adsorbed AlH₂(N(CH₃)₂) on RhAl(110) with Al/Rh termination by rev-vdW-DF2 (remark: this method missed its lab check on binding energies) -> harmonic ΔG_ads at 200 °C, 10 Pa -1.99 eV, harmonic ΔG_ads at 300 °C, 10 Pa -1.75 eV, harmonic ΔG_ads at 400 °C, 10 Pa -1.51 eV
AlF/Ir(111) adsorption system by optB88-vdW//rev-vdW-DF2 (remark: the same calculation in rev-vdW-DF2 missed its lab check on binding energies) -> harmonic ΔG_ads at 200 °C, 10 Pa -2.15 eV, harmonic ΔG_ads at 300 °C, 10 Pa -1.92 eV, harmonic ΔG_ads at 400 °C, 10 Pa -1.69 eV
Al(C₂H₅)₂(acac) adsorbed on Al/Ir-terminated IrAl(110), acac: acetylacetonate by rev-vdW-DF2 (remark: this method missed its lab check on binding energies; a bond is so stretched that an adsorbate may be little more than its pieces) -> harmonic ΔG_ads at 200 °C, 10 Pa -0.18 eV, harmonic ΔG_ads at 300 °C, 10 Pa 0.20 eV, harmonic ΔG_ads at 400 °C, 10 Pa 0.58 eV
CH3Br adsorbed on N-terminated ε-TaN(10-11) by RPBE//rev-vdW-DF2 (remark: the same calculation in rev-vdW-DF2 missed its lab check on binding energies) -> harmonic ΔG_ads at 200 °C, 10 Pa 0.53 eV, harmonic ΔG_ads at 300 °C, 10 Pa 0.75 eV, harmonic ΔG_ads at 400 °C, 10 Pa 0.97 eV
CH₃I/W(110) adsorption system by optB88-vdW//rev-vdW-DF2 (remark: the same calculation in rev-vdW-DF2 missed its lab check on binding energies) -> harmonic ΔG_ads at 200 °C, 10 Pa -0.07 eV, harmonic ΔG_ads at 300 °C, 10 Pa 0.16 eV, harmonic ΔG_ads at 400 °C, 10 Pa 0.38 eV
CH₃ surface species on an Al₃Ta(110) slab with aluminum termination by optB88-vdW//rev-vdW-DF2 (remark: the same calculation in rev-vdW-DF2 missed its lab check on binding energies) -> harmonic ΔG_ads at 200 °C, 10 Pa -1.00 eV, harmonic ΔG_ads at 300 °C, 10 Pa -0.78 eV, harmonic ΔG_ads at 400 °C, 10 Pa -0.57 eV
adsorbed Al(CH₃)I₂ on Al-terminated θ-CuAl₂(001) by RPBE//rev-vdW-DF2 (remark: the same calculation in rev-vdW-DF2 missed its lab check on binding energies) -> harmonic ΔG_ads at 200 °C, 10 Pa 0.25 eV, harmonic ΔG_ads at 300 °C, 10 Pa 0.52 eV, harmonic ΔG_ads at 400 °C, 10 Pa 0.79 eV
SiH3N(CH3)2 adsorbed on Ni/Si-terminated NiSi(111) by optB88-vdW//rev-vdW-DF2 (remark: the same calculation in rev-vdW-DF2 missed its lab check on binding energies; some starts fell apart, so it may be short-lived) -> harmonic ΔG_ads at 200 °C, 10 Pa 0.19 eV, harmonic ΔG_ads at 300 °C, 10 Pa 0.47 eV, harmonic ΔG_ads at 400 °C, 10 Pa 0.74 eV
HI on the Sc/Si-terminated ScSi(010) surface (c < a < b setting) by rev-vdW-DF2 (remark: this method missed its lab check on binding energies) -> harmonic ΔG_ads at 200 °C, 10 Pa 0.37 eV, harmonic ΔG_ads at 300 °C, 10 Pa 0.58 eV, harmonic ΔG_ads at 400 °C, 10 Pa 0.80 eV
TiBr₃ surface species on an Al₃Ti(110) slab with aluminum termination by optB88-vdW//rev-vdW-DF2 (remark: the same calculation in rev-vdW-DF2 missed its lab check on binding energies; the program warned about an electronic state) -> harmonic ΔG_ads at 200 °C, 10 Pa -1.31 eV, harmonic ΔG_ads at 300 °C, 10 Pa -1.04 eV, harmonic ΔG_ads at 400 °C, 10 Pa -0.76 eV
SiI(CH₃)₃/Mo(110) adsorption system by rev-vdW-DF2 (remark: this method missed its lab check on binding energies) -> harmonic ΔG_ads at 200 °C, 10 Pa 0.09 eV, harmonic ΔG_ads at 300 °C, 10 Pa 0.33 eV, harmonic ΔG_ads at 400 °C, 10 Pa 0.57 eV
SiBrI₃ adsorbed on Si-terminated t-MoSi₂(112) by rev-vdW-DF2 (remark: this method missed its lab check on binding energies) -> harmonic ΔG_ads at 200 °C, 10 Pa 0.51 eV, harmonic ΔG_ads at 300 °C, 10 Pa 0.77 eV, harmonic ΔG_ads at 400 °C, 10 Pa 1.04 eV